formula & method & remark & reaction energy from total electronic energies [eV] & free energy change of the reaction at 200 °C, 1 bar of each gas [eV] & free energy change of the reaction at 300 °C, 1 bar of each gas [eV] & free energy change of the reaction at 400 °C, 1 bar of each gas [eV] \\
\hline
reaction Ni(EtCp)2(g) + 5/3 (CH3)2NNH2(g) → Ni(s) + 7 C2H4(g) + 10/3 HCN(g) & rev-vdW-DF2 & this method missed its lab check, putting depositions too far uphill & 6.41 & -0.32 & -1.57 & -2.80 \\